tetragonal AlMg$_3$Sr$_4$(110) (space group #123), 14.3-Å-thick slab by DFT (r2SCAN) → surface energy per unit area 0.5 J/m2
tetragonal ordered PbSe$_{0.75}$Te$_{0.25}$(110) (space group #123), 12.4-Å-thick slab by DFT (r2SCAN) → surface energy per unit area 0.2 J/m2
In2Al2AsSb3 (space group P1), (010) surface, 8.8 Å film by r²SCAN+SOC (remark: doubtful: it includes the strain energy of another functional's geometry) → surface energy per unit area 0.5 J/m2
Mg3Au2In (space group Pmc21), (110) surface, 7.9 Å film by DFT-PBEsol → surface energy per unit area 1.1 J/m2